{"formula": "amorphous ZrSiO4 network", "case": "reaction Si-O + H2 → Si-H + H-O of one molecule with one Si-O bond, for a representative 1.67 Å bond between the Si under attack (bound to 4 O) and the leaving-group O (bound to 1 Si and 2 Zr, at 126° and 129° to the bond)", "xc": "transition-state theory on r2SCAN+rVV10", "remark": "not checked against measurements; a learned potential made the glass; may be several orders of magnitude too high; the search is unsure in glasses with a metal; includes the molecule's move from another atom, where it may react more easily; no tunnelling or back reaction", "log10 of the rate constant in s⁻¹ from the pre-reaction complex at 25 °C": -26.7}
{"formula": "outward diffusion of H at the stepped Rh(211) surface", "case": "1.4 H atoms/nm², from its most stable site 2.15 to 4.3 Å deep to that up to 2.15 Å deep, no tunneling", "xc": "rev-vdW-DF2 + harmonic transition-state theory", "remark": "this method missed its lab check", "log₁₀(k/s⁻¹) at 200 °C": 7.3, "log₁₀(k/s⁻¹) at 300 °C": 8.3, "log₁₀(k/s⁻¹) at 400 °C": 8.9}
{"formula": "N diffusion toward the surface at the Si-terminated (021) face of C49-phase TiSi2", "case": "axes a < c < b, 1.2 N atoms/nm², from its most stable site up to 2.37 Å deep to that on the surface", "xc": "r2SCAN+rVV10 + harmonic transition-state theory on rescaled rev-vdW-DF2 geometries and vibrations", "remark": "not checked against measurements; the real surface would probably be partly covered by its own adatoms", "log₁₀(k/s⁻¹) at 200 °C": 3.1, "log₁₀(k/s⁻¹) at 300 °C": 4.8, "log₁₀(k/s⁻¹) at 400 °C": 6.1}
{"formula": "amorphous InGaZnO4", "case": "reaction Ga-O + H2O → Ga-OH + H-O of one molecule with one Ga-O bond, at one 1.91 Å bond picked for a low transition state, with the attacked Ga bonded to 5 O, and the leaving O to 2 Ga and 1 In at angles of 104° and 105° to the bond", "xc": "transition-state theory on r2SCAN+rVV10", "remark": "not checked against measurements; a learned potential made the glass; other bonds change too; the search is unsure in glasses with a metal; includes the molecule's move from another atom, where it may react more easily; a higher saddle may lie on the way; no tunnelling or back reaction", "log10 of the rate constant in s⁻¹ from the pre-reaction complex at 400 °C": 6.5, "log10 of the rate constant in s⁻¹ from the pre-reaction complex at 900 °C": 9.4}
{"formula": "inward diffusion of H on ferromagnetic Ni (111)", "case": "at 14.7 H nm⁻² (7 in the cell), for the most weakly bound atom with the others left on the surface: lowest-energy site within 2.15 Å → lowest-energy site 2.15 to 4.3 Å deep, tunneling ignored", "xc": "RPBE + harmonic transition-state theory on rescaled rev-vdW-DF2 geometries and vibrations", "remark": "not checked against measurements", "log₁₀(k/s⁻¹) at 200 °C": 6.8, "log₁₀(k/s⁻¹) at 300 °C": 7.9, "log₁₀(k/s⁻¹) at 400 °C": 8.7}
{"formula": "hydrogenated amorphous silicon (a-Si:H) containing 10% hydrogen (H12Si108 supercell)", "case": "reaction Si-H + NH3 → Si-NH2 + H2 of one molecule with one Si-H bond, one 1.5 Å site chosen for a low transition-state energy, attacked Si having nearest neighbours H (1.50 Å) and Si (2.35, 2.36, 2.38 Å), leaving H having 1 Si", "xc": "transition-state theory on r2SCAN+rVV10", "remark": "not checked against measurements; a learned potential made the glass; other bonds change too; may be several orders of magnitude too high; the highest of 2 saddles; includes the molecule's move from another atom, where it may react more easily; rough, as the saddle's unstable mode wasn't resolved; no tunnelling or back reaction", "log10 of the rate constant in s⁻¹ from the pre-reaction complex at 25 °C": -20.6}
{"formula": "amorphous SiCN:H with a hydrogen content of 21 at.% (simulation cell Si46N32C26H28)", "case": "reaction Si-C + H2 → Si-H + H-C of one molecule with one Si-C bond, scission of a representative 1.9 Å bond, with 3 N and 1 C around the attacked silicon and 1 H and 3 Si around the leaving carbon, whose other bonds lie 87°, 123° and 136° from it", "xc": "transition-state theory on r2SCAN+rVV10", "remark": "not checked against measurements; the glass is a bond-switching model; other bonds change too; this glass's gap and easiest reactions may be those of defects; no tunnelling or back reaction", "log10 of the rate constant in s⁻¹ from the pre-reaction complex at 400 °C": -9.3, "log10 of the rate in s⁻¹, normalized per bond, at the equilibrium gas loading for 1 bar and 400 °C": -16.1, "log10 of the rate constant in s⁻¹ from the pre-reaction complex at 900 °C": -0.5, "log10 of the rate in s⁻¹, normalized per bond, at the equilibrium gas loading for 1 bar and 900 °C": -6.5}
{"formula": "outward N diffusion at Cu(100)", "case": "least strongly bound atom of the N adlayer (5.1 nm⁻², 3 per cell), from its lowest-energy site within 2.15 Å below the surface to its lowest-energy adsorption site, other adatoms remaining on the surface", "xc": "BEEF-vdW + harmonic transition-state theory on rescaled rev-vdW-DF2 geometries and vibrations", "remark": "not checked against measurements", "log₁₀(k/s⁻¹) at 200 °C": 8.1, "log₁₀(k/s⁻¹) at 300 °C": 8.9, "log₁₀(k/s⁻¹) at 400 °C": 9.5}
{"formula": "amorphous SiO2 containing one OH for every six silicon atoms (simulated as Si36O75H6)", "case": "reaction Si-O + HBr → Si-Br + H-O of one molecule with one Si-O bond, one bond chosen as representative, 1.59 Å long, coordination 4 O at the attacked Si and 2 Si at the leaving O, angle at that O 172°", "xc": "transition-state theory on r2SCAN+rVV10", "remark": "not checked against measurements; the glass is a bond-switching model; may be several orders of magnitude too high; rough, as the saddle's unstable mode wasn't resolved; the attacked bond doesn't fully break; no tunnelling or back reaction", "log10 of the rate constant in s⁻¹ from the pre-reaction complex at 25 °C": -7.5, "log10 of the rate in s⁻¹, normalized per bond, at the equilibrium gas loading for 1 bar and 25 °C": -24.3}
{"formula": "sp²-hybridized amorphous BN", "case": "reaction B-N + H2S → B-SH + H-N of one molecule with one B-N bond, single reaction site picked for a low TS: breaking bond 1.41 Å, first shell of attacked B 3 N, first shell of leaving N 3 B, angles to the bond at leaving atom 112° and 123°", "xc": "transition-state theory on r2SCAN+rVV10", "remark": "not checked against measurements; the glass is a bond-switching model; other bonds change too; may be several orders of magnitude too high; the highest of 2 saddles; rough, as the saddle's unstable mode wasn't resolved; the attacked bond doesn't fully break; no tunnelling or back reaction", "log10 of the rate constant in s⁻¹ from the pre-reaction complex at 25 °C": -3.0, "log10 of the rate in s⁻¹, normalized per bond, at the equilibrium gas loading for 1 bar and 25 °C": -3.2}
{"formula": "amorphous TiSi2O6", "case": "reaction Ti-O + NH3 → Ti-NH2 + H-O of one molecule with one Ti-O bond, at one 1.79 Å bond picked as typical, with the attacked Ti bonded to 5 O, and the leaving O to 2 Ti at an angle of 120° to the bond", "xc": "transition-state theory on r2SCAN+rVV10", "remark": "not checked against measurements; a learned potential made the glass; other bonds change too; the search is unsure in glasses with a metal; the attacked bond doesn't fully break; a higher saddle may lie on the way; no tunnelling or back reaction", "log10 of the rate constant in s⁻¹ from the pre-reaction complex at 400 °C": 1.2, "log10 of the rate in s⁻¹, normalized per bond, at the equilibrium gas loading for 1 bar and 400 °C": -2.8, "log10 of the rate constant in s⁻¹ from the pre-reaction complex at 900 °C": 6.4, "log10 of the rate in s⁻¹, normalized per bond, at the equilibrium gas loading for 1 bar and 900 °C": 0.7}
{"formula": "inward H diffusion at Mo(111)", "case": "surface → subsurface (0–2.15 Å) step for the most weakly bound of 9.7 H nm⁻² (5/cell), between the most stable sites of each, other adatoms on the surface, no tunneling", "xc": "r2SCAN+rVV10 + harmonic transition-state theory on rescaled rev-vdW-DF2 geometries and vibrations", "remark": "not checked against measurements", "log₁₀(k/s⁻¹) at 200 °C": -0.7, "log₁₀(k/s⁻¹) at 300 °C": 1.7, "log₁₀(k/s⁻¹) at 400 °C": 3.3}
{"formula": "B ingress at the Al-terminated (100) face of NiAl", "case": "B coverage 1.5 atoms/nm², from the most stable surface site to the most stable subsurface site up to 2.15 Å deep", "xc": "BEEF-vdW + harmonic transition-state theory on rescaled rev-vdW-DF2 geometries and vibrations", "remark": "not checked against measurements; the saddle leads to a state with a displaced host atom", "log₁₀(k/s⁻¹) at 200 °C": -11.1, "log₁₀(k/s⁻¹) at 300 °C": -6.8, "log₁₀(k/s⁻¹) at 400 °C": -3.9}
{"formula": "amorphous Nb2O5 network", "case": "reaction Nb-O + H2S → Nb-SH + H-O of one molecule with one Nb-O bond, one bond chosen as representative, 2.01 Å long, coordination 5 O at the attacked Nb and 2 Nb at the leaving O, angle at that O 141°", "xc": "transition-state theory on r2SCAN+rVV10", "remark": "not checked against measurements; a learned potential made the glass; other bonds change too; the search is unsure in glasses with a metal; includes the molecule's move from another atom, where it may react more easily; the attacked bond doesn't fully break; no tunnelling or back reaction", "log10 of the rate constant in s⁻¹ from the pre-reaction complex at 400 °C": 5.6, "log10 of the rate constant in s⁻¹ from the pre-reaction complex at 900 °C": 8.7}
{"formula": "amorphous SrTiO3 network", "case": "reaction Sr-O + NH3 → Sr-NH2 + H-O of one molecule with one Sr-O bond, at one 2.79 Å bond picked as typical, with the attacked Sr bonded to 8 O, and the leaving O to 3 Ti and 2 Sr at angles of 75°, 83°, 88° and 161° to the bond", "xc": "transition-state theory on r2SCAN+rVV10", "remark": "not checked against measurements; a learned potential made the glass; other bonds change too; may be several orders of magnitude too high; the search is unsure in glasses with a metal; the attacked bond doesn't fully break; no tunnelling or back reaction", "log10 of the rate constant in s⁻¹ from the pre-reaction complex at 25 °C": 6.0, "log10 of the rate in s⁻¹, normalized per bond, at the equilibrium gas loading for 1 bar and 25 °C": -22.6}
{"formula": "amorphous GeS2", "case": "reaction S-S + HCl → S-Cl + H-S of one molecule with one S-S bond, at one 2.06 Å bond picked as typical, with the attacked S bonded to 1 S and 1 Ge, and the leaving S to 1 S and 1 Ge at an angle of 95° to the bond", "xc": "transition-state theory on r2SCAN+rVV10", "remark": "not checked against measurements; a learned potential made the glass; other bonds change too; may be several orders of magnitude too high; the highest of 2 saddles; no tunnelling or back reaction", "log10 of the rate constant in s⁻¹ from the pre-reaction complex at 25 °C": -11.7, "log10 of the rate in s⁻¹, normalized per bond, at the equilibrium gas loading for 1 bar and 25 °C": -16.8}